compound, symmetry, case, theory, remark, formation energy E_f [eV]
In₃Sc₂YN₆, "P4/mmm, no. 123", "neutral V_{N} defect (next to 6 In), 48 atoms per supercell, pure elements as reference", DFT-PBEsol, doubtful, 1.15
MoTa₅N₆, "P31m, no. 157", "neutral Hᵢ defect, 36 atoms per supercell, pure elements as reference", DFT-PBEsol, -, 0.92